reaction Al(EtCp)I* → AlI* + (EtCp)* on Al-terminated NiAl(100) | rev-vdW-DF2 (remark: the barrier may be far too high, as the path may not begin at the reactant's lowest pose) | Al–C distance in the transition state, breaking bond 2.20 Å | ν_imag of the transition state (magnitude, slab frozen) 78 cm⁻¹ | net Bader charge on the adsorbate in the activated complex -1.70 e | ZPE correction to E_a,fwd -0.02 eV
reaction Al(hfac)(CH3)* → Al(hfac)* + CH3* on Al/Cu-terminated η2-CuAl(001) (axes b < c < a), hfac: hexafluoroacetylacetonate | rev-vdW-DF2 | Al–C distance in the transition state, breaking bond 2.78 Å | ν_imag of the transition state (magnitude, slab frozen) 55 cm⁻¹ | net Bader charge on the adsorbate in the activated complex -1.35 e | ZPE correction to E_a,fwd -0.04 eV
reaction Ni(tmeda)Cl* + AlH(CH3)2Cl* → Ni(tmeda)(CH3)Cl* + AlH(CH3)Cl* on Al-terminated Ni2Al3(10-11), tmeda: tetramethylethylenediamine | rev-vdW-DF2 (remark: the barrier may be far too high, as the path may not begin at the reactant's lowest pose) | Al–C distance in the transition state, breaking bond 3.49 Å | Ni-C separation at the saddle point for the nascent bond 3.28 Å | ν_imag of the transition state (magnitude, slab frozen) 77 cm⁻¹ | net Bader charge on the adsorbate in the activated complex -3.57 e | ZPE correction to E_a,fwd -0.08 eV
decomposition Al(CH₃)₃Cl* → Al(CH₃)₂Cl* + CH₃* on θ-CuAl₂(101) with Al/Cu termination | rev-vdW-DF2 | Al–C distance in the transition state, breaking bond 3.51 Å | ν_imag of the transition state (magnitude, slab frozen) 35 cm⁻¹ | net Bader charge on the adsorbate in the activated complex -0.74 e | ZPE correction to E_a,fwd 0.00 eV
surface step CpAlCl2(a) → AlCl₂(a) + Cp(a) on a RuAl(110) slab terminated by both Al and Ru | rev-vdW-DF2 | Al–C distance in the transition state, breaking bond 2.73 Å | ν_imag of the transition state (magnitude, slab frozen) 165 cm⁻¹ | net Bader charge on the adsorbate in the activated complex -0.29 e | ZPE correction to E_a,fwd -0.04 eV
reaction Al(CH3)3* → Al(CH3)2* + CH3* on Ru(10-15) precovered with 2.4 Me-amd per nm², 1.69 nm² cell, Me-amd: N,N'-dimethylacetamidinate | rev-vdW-DF2 (remark: the barrier may be far too high, as the path may not begin at the reactant's lowest pose) | Al–C distance in the transition state, breaking bond 2.85 Å | ν_imag of the transition state (magnitude, slab frozen) 46 cm⁻¹ | net Bader charge on the adsorbate in the activated complex 0.32 e | ZPE correction to E_a,fwd -0.05 eV